Simulation summary

compound	symmetry	system	theory	result
monoclinic GaCuI4	C2/m, no. 12	sheet, 1 monolayer	PBE+D3(BJ)	mean nearest-neighbour distance 2.802 Å; vertical distance between the top and bottom atoms 3.405 Å; length of lattice vector a 3.995 Å; b-axis length 6.901 Å
Sc3AlN4	R-3m	(11-20) surface, 6.2 Å film	HSE	conduction band minimum below the vacuum level 1.98 eV